Simulation summary

Crystal & Space group & System & Functional & Result \\
\hline
NiIr2Sn4 & R-3m & 119Sn Mössbauer spectrum & r²SCAN & mean IS (vs. CaSnO3 or SnO2) 1.74 mm/s \\
Ag3FO4Se & P-43m, no. 215 & - & r²SCAN & splitting of the top two valence bands 0.10 eV \\
lanthanum yttrium bismuth oxide (LaYBiO2) & I4mm, no. 107 & - & r²SCAN & modulus of the oxygen nuclear quadrupole coupling e²Qq/h 0.742 MHz; highest-frequency O NQR line 0.219 MHz \\
RbLiPu2Br8 & P2/m & - & r2SCAN+rVV10 & Pu-site μ_spin magnitude (incl. SOC) 4.62 μB; spin contribution to the total magnetic moment with SOC 9.70 μB per formula unit \\